Ni$_{2}$IrZn$_{3}$ in P-3m1, No. 164 | r2SCAN | 11 component of the elastic stiffness tensor in Voigt notation 314 GPa | 12 component of the elastic stiffness tensor in Voigt notation 135 GPa | 13 component of the elastic stiffness tensor in Voigt notation 113 GPa | 33 component of the elastic stiffness tensor in Voigt notation 346 GPa | 44 component of the elastic stiffness tensor in Voigt notation 59.3 GPa | 14 component of the elastic stiffness tensor in Voigt notation 36.6 GPa
La$_{2}$Te$_{4}$SO$_{14}$ in P-1, No. 2 | r2SCAN | 44 component of the elastic stiffness tensor in Voigt notation 25.6 GPa | 55 component of the elastic stiffness tensor in Voigt notation 14.5 GPa | 66 component of the elastic stiffness tensor in Voigt notation 15.5 GPa | 14 component of the elastic stiffness tensor in Voigt notation -2.7 GPa | 15 component of the elastic stiffness tensor in Voigt notation 4.3 GPa | 16 component of the elastic stiffness tensor in Voigt notation 5.2 GPa
SrCa$_{2}$RhO$_{6}$ in P2$_{1}$/c, No. 14 | r2SCAN | 44 component of the elastic stiffness tensor in Voigt notation 44.4 GPa | 55 component of the elastic stiffness tensor in Voigt notation 56.6 GPa | 66 component of the elastic stiffness tensor in Voigt notation 48.4 GPa | 15 component of the elastic stiffness tensor in Voigt notation -3.1 GPa | 25 component of the elastic stiffness tensor in Voigt notation -11.7 GPa | 35 component of the elastic stiffness tensor in Voigt notation 15.1 GPa
SrYRu$_{2}$Si$_{2}$ in P4mm, No. 99 | r2SCAN | 11 component of the elastic stiffness tensor in Voigt notation 195 GPa | 12 component of the elastic stiffness tensor in Voigt notation 61.6 GPa | 13 component of the elastic stiffness tensor in Voigt notation 35.2 GPa | 33 component of the elastic stiffness tensor in Voigt notation 34.8 GPa | 44 component of the elastic stiffness tensor in Voigt notation 34.6 GPa | 66 component of the elastic stiffness tensor in Voigt notation 91.0 GPa
Ca$_{4}$Pd$_{2}$Pt in R-3m, No. 166 | r2SCAN | 11 component of the elastic stiffness tensor in Voigt notation 78.3 GPa | 12 component of the elastic stiffness tensor in Voigt notation 35.1 GPa | 13 component of the elastic stiffness tensor in Voigt notation 34.4 GPa | 33 component of the elastic stiffness tensor in Voigt notation 67.6 GPa | 44 component of the elastic stiffness tensor in Voigt notation 25.8 GPa | 14 component of the elastic stiffness tensor in Voigt notation 6.0 GPa
Mn$_{13}$Fe$_{3}$ in Amm2, No. 38 | r2SCAN | 11 component of the elastic stiffness tensor in Voigt notation 126 GPa | 12 component of the elastic stiffness tensor in Voigt notation 73.1 GPa | 13 component of the elastic stiffness tensor in Voigt notation 77.5 GPa | 22 component of the elastic stiffness tensor in Voigt notation 169 GPa | 23 component of the elastic stiffness tensor in Voigt notation 16.3 GPa | 33 component of the elastic stiffness tensor in Voigt notation 169 GPa
Al$_{2}$(B$_{3}$O$_{7}$)(OH) in Pnma, No. 62 | r2SCAN | 44 component of the elastic stiffness tensor in Voigt notation 53.2 GPa | 55 component of the elastic stiffness tensor in Voigt notation 35.1 GPa | 66 component of the elastic stiffness tensor in Voigt notation 30.0 GPa
Sc$_{3}$Mn$_{2}$IrGe$_{3}$ in Amm2, No. 38 | r2SCAN | 44 component of the elastic stiffness tensor in Voigt notation 74.6 GPa | 55 component of the elastic stiffness tensor in Voigt notation 83.3 GPa | 66 component of the elastic stiffness tensor in Voigt notation 77.4 GPa
Ba$_{2}$LaMnSe$_{5}$ in Cmc2$_{1}$, No. 36 | r²SCAN+rVV10 | 11 component of the elastic stiffness tensor in Voigt notation 82.0 GPa | 12 component of the elastic stiffness tensor in Voigt notation 32.0 GPa | 13 component of the elastic stiffness tensor in Voigt notation 32.3 GPa | 22 component of the elastic stiffness tensor in Voigt notation 46.4 GPa | 23 component of the elastic stiffness tensor in Voigt notation 31.3 GPa | 33 component of the elastic stiffness tensor in Voigt notation 49.6 GPa
Ba4Zn2Al3 in C2/m | r2SCAN | 44 component of the elastic stiffness tensor in Voigt notation 13.7 GPa | 55 component of the elastic stiffness tensor in Voigt notation 17.5 GPa | 66 component of the elastic stiffness tensor in Voigt notation 19.4 GPa | 15 component of the elastic stiffness tensor in Voigt notation -2.6 GPa | 25 component of the elastic stiffness tensor in Voigt notation -3.4 GPa | 35 component of the elastic stiffness tensor in Voigt notation 5.1 GPa
Y3Pd2Ge4 in C2/m | r2SCAN | 46 component of the elastic stiffness tensor in Voigt notation 1.6 GPa
Cs$_{2}$MnP$_{2}$Se$_{6}$ in P2$_{1}$/c, No. 14 | r²SCAN+rVV10 | 11 component of the elastic stiffness tensor in Voigt notation 63.3 GPa | 12 component of the elastic stiffness tensor in Voigt notation 6.5 GPa | 13 component of the elastic stiffness tensor in Voigt notation 6.4 GPa | 22 component of the elastic stiffness tensor in Voigt notation 32.8 GPa | 23 component of the elastic stiffness tensor in Voigt notation 12.6 GPa | 33 component of the elastic stiffness tensor in Voigt notation 29.1 GPa
ordered Zr$_{1.5}$Ti$_{0.5}$Bi in Immm, No. 71 | r2SCAN | 11 component of the elastic stiffness tensor in Voigt notation 127 GPa | 12 component of the elastic stiffness tensor in Voigt notation 81.2 GPa | 13 component of the elastic stiffness tensor in Voigt notation 79.8 GPa | 22 component of the elastic stiffness tensor in Voigt notation 129 GPa | 23 component of the elastic stiffness tensor in Voigt notation 91.8 GPa | 33 component of the elastic stiffness tensor in Voigt notation 181 GPa
SrCaAgZn in Amm2, No. 38 | r2SCAN | 44 component of the elastic stiffness tensor in Voigt notation 15.0 GPa | 55 component of the elastic stiffness tensor in Voigt notation 17.3 GPa | 66 component of the elastic stiffness tensor in Voigt notation 16.7 GPa
Hf6C5N in C2/m | r2SCAN | 11 component of the elastic stiffness tensor in Voigt notation 525 GPa | 12 component of the elastic stiffness tensor in Voigt notation 114 GPa | 13 component of the elastic stiffness tensor in Voigt notation 118 GPa | 22 component of the elastic stiffness tensor in Voigt notation 525 GPa | 23 component of the elastic stiffness tensor in Voigt notation 119 GPa | 33 component of the elastic stiffness tensor in Voigt notation 520 GPa
InCrS$_{2}$ in Cm, No. 8 | r2SCAN | 46 component of the elastic stiffness tensor in Voigt notation -1.3 GPa
ordered Y$_{2}$BiAs$_{0.5}$P$_{0.5}$ in P2/m, No. 10 | r²SCAN+rVV10 | 11 component of the elastic stiffness tensor in Voigt notation 127 GPa | 12 component of the elastic stiffness tensor in Voigt notation 37.1 GPa | 13 component of the elastic stiffness tensor in Voigt notation 52.1 GPa | 22 component of the elastic stiffness tensor in Voigt notation 127 GPa | 23 component of the elastic stiffness tensor in Voigt notation 52.3 GPa | 33 component of the elastic stiffness tensor in Voigt notation 120 GPa
SrAuGe$_{2}$ in Cmcm, No. 63 | r2SCAN | 44 component of the elastic stiffness tensor in Voigt notation 29.0 GPa | 55 component of the elastic stiffness tensor in Voigt notation 32.2 GPa | 66 component of the elastic stiffness tensor in Voigt notation 22.2 GPa
Y$_{4}$PtAl$_{3}$ in Pmm2, No. 25 | r2SCAN | 44 component of the elastic stiffness tensor in Voigt notation 51.1 GPa | 55 component of the elastic stiffness tensor in Voigt notation 28.5 GPa | 66 component of the elastic stiffness tensor in Voigt notation 69.0 GPa
Y5BiSe5 in C2/m | r²SCAN+rVV10 | 44 component of the elastic stiffness tensor in Voigt notation 25.5 GPa | 55 component of the elastic stiffness tensor in Voigt notation 53.1 GPa | 66 component of the elastic stiffness tensor in Voigt notation 25.8 GPa | 15 component of the elastic stiffness tensor in Voigt notation -15.5 GPa | 25 component of the elastic stiffness tensor in Voigt notation 0.7 GPa | 35 component of the elastic stiffness tensor in Voigt notation 21.0 GPa
LaCu$_{2}$O$_{4}$ in I4$_{1}$/a, No. 88 | r2SCAN | 11 component of the elastic stiffness tensor in Voigt notation 211 GPa | 12 component of the elastic stiffness tensor in Voigt notation 105 GPa | 13 component of the elastic stiffness tensor in Voigt notation 120 GPa | 33 component of the elastic stiffness tensor in Voigt notation 357 GPa | 44 component of the elastic stiffness tensor in Voigt notation 52.5 GPa | 66 component of the elastic stiffness tensor in Voigt notation 38.7 GPa
Ba$_{3}$Zn$_{2}$Bi$_{4}$ in C2/m, No. 12 | r²SCAN+rVV10 | 11 component of the elastic stiffness tensor in Voigt notation 56.5 GPa | 12 component of the elastic stiffness tensor in Voigt notation 22.7 GPa | 13 component of the elastic stiffness tensor in Voigt notation 14.2 GPa | 22 component of the elastic stiffness tensor in Voigt notation 54.0 GPa | 23 component of the elastic stiffness tensor in Voigt notation 31.7 GPa | 33 component of the elastic stiffness tensor in Voigt notation 55.6 GPa
ordered CoGe$_{0.5}$Si$_{0.5}$ in P2$_{1}$, No. 4 | r2SCAN | 46 component of the elastic stiffness tensor in Voigt notation 5.0 GPa
NiV2Te2O10 in P-1 | r²SCAN+U | 45 component of the elastic stiffness tensor in Voigt notation 2.0 GPa | 46 component of the elastic stiffness tensor in Voigt notation 3.1 GPa | 56 component of the elastic stiffness tensor in Voigt notation 1.6 GPa